Calculated properties

According to r2SCAN, an In atom (bonded to 5 O; 3.98 Å from the defect) at an O vacancy (charge 0; the missing O was bonded to 2 In and 1 Ga; nearest metals Ga at 1.5 Å, In at 1.9 Å, In at 2.4 Å, In at 3.2 Å and Ga at 3.3 Å) in In-Ga-O in the amorphous phase (In:Ga at. ratio 2:1) (remark: such values missed their lab check, which had only other elements; a learned potential made the glass; the sign means little, as η is near 1) has a ¹¹⁵In nuclear quadrupole coupling constant (C_Q) of 303 MHz and a η (EFG) of 0.92. According to HSE06 on r²SCAN geometries, an In atom (bonded to 5 O; 3.89 Å from the defect) at interstitial H (charge -1; as a hydroxyl; nearest metals Ga at 2.3 Å, In at 2.4 Å, Ga at 2.6 Å, In at 2.6 Å and In at 3.4 Å) in amorphous In-Ga oxide (In:Ga = 3:1) (remark: such values missed their lab check, which had only other elements; a learned potential made the glass; it may ionize in a larger cell; metals trap two of the electrons, and in HSE06 such forms are almost never as stable as charge +1) has a ¹¹⁵In nuclear quadrupole coupling constant (C_Q) of -118 MHz.